Calculated properties

According to r²SCAN+rVV10, Ba5In2P6 (space group Pbam) has a shear modulus of 28.8 GPa, a Young's modulus of 71.3 GPa, a Poisson ratio of 0.24, a mass density of 4.71 g/cm³, a B of 45.0 GPa and an elastic anisotropy (universal index) of 0.10.
At the r²SCAN level, Cu3 Ni1 (space group I4/mmm, #139) shows a shear modulus of 64.0 GPa, a Young's modulus of 172 GPa, a Poisson ratio of 0.34, a mass density of 9.30 g/cm³, a B of 180 GPa and an elastic anisotropy (universal index) of 2.0.
According to r²SCAN, Mg1 Sc2 Zn2 (space group P4/mbm, #127) has a shear modulus of 45.1 GPa, a Young's modulus of 112 GPa, a Poisson ratio of 0.24, a mass density of 4.15 g/cm³, a B of 71.0 GPa and an elastic anisotropy (universal index) of 1.0.
At the r²SCAN level, Sr2Pt5Cu5 (space group Pmmm) shows a shear modulus of 63.0 GPa, a Young's modulus of 164 GPa, a Poisson ratio of 0.30, a mass density of 11.9 g/cm³, a B of 138 GPa and an elastic anisotropy (universal index) of 0.05.
At the r²SCAN level, Cu2 Ni7 Y3 (space group R3̄m, #166) shows a shear modulus of 52.6 GPa, a Young's modulus of 140 GPa, a Poisson ratio of 0.33, a mass density of 7.77 g/cm³, a B of 139 GPa and an elastic anisotropy (universal index) of 0.26.
At the r²SCAN+rVV10 level, Au1 Ge1 La3 Se7 (space group P6₃, #173) shows a shear modulus of 30.6 GPa, a Young's modulus of 78.4 GPa, a Poisson ratio of 0.28, a mass density of 6.62 g/cm³, a B of 59.5 GPa and an elastic anisotropy (universal index) of 0.01.
According to r²SCAN, ErBi2O4Br (space group P4/mmm) has a shear modulus of 43.4 GPa, a Young's modulus of 109 GPa, a Poisson ratio of 0.26, a mass density of 8.80 g/cm³, a B of 68.1 GPa and an elastic anisotropy (universal index) of 1.5.
According to r²SCAN+rVV10, Ta2CTe2 (space group R-3m) has a shear modulus of 30.1 GPa, a Young's modulus of 77.3 GPa, a Poisson ratio of 0.28, a mass density of 10.4 g/cm³, a B of 46.5 GPa and an elastic anisotropy (universal index) of 15.
At the r²SCAN level, Cu2 Ge4 Ta1 Zr1 (space group P4mm, #99) shows a shear modulus of 88.2 GPa, a Young's modulus of 220 GPa, a Poisson ratio of 0.24, a mass density of 9.10 g/cm³, a B of 143 GPa and an elastic anisotropy (universal index) of 0.30.
According to r²SCAN, Ge1 Ta2 (space group Pnma, #62) has a shear modulus of 108 GPa, a Young's modulus of 277 GPa, a Poisson ratio of 0.28, a mass density of 14.3 g/cm³, a B of 209 GPa and an elastic anisotropy (universal index) of 0.60.
At the r²SCAN level, double perovskite Sr₂InIrO₆ shows a shear modulus of 62.5 GPa, a Young's modulus of 166 GPa, a Poisson ratio of 0.33, a mass density of 7.31 g/cm³, a B of 158 GPa and an elastic anisotropy (universal index) of 0.13.
According to r²SCAN+rVV10, C₇H₈BNO₂ (space group P2₁2₁2₁, #19) has a shear modulus of 9.6 GPa, a Young's modulus of 24.4 GPa, a Poisson ratio of 0.27, a mass density of 1.47 g/cm³, a B of 17.4 GPa and an elastic anisotropy (universal index) of 0.80.